First-principles data

According to DFT (r2SCAN), Sc3B4Br (P-6m2) has a heat of formation of -1.0 eV atom⁻¹. At the DFT (r2SCAN) level, tetragonal FO₄PSn (P4/n) shows a heat of formation of -2.3 eV atom⁻¹. At the DFT (r2SCAN) level, trigonal N₂NaSc₆ (P-3m1) shows a heat of formation of -0.9 eV atom⁻¹. At the r2SCAN+rVV10 level, tetragonal Ga₄Ge₂KPt (P4/mmm) shows a heat of formation of -0.3 eV atom⁻¹.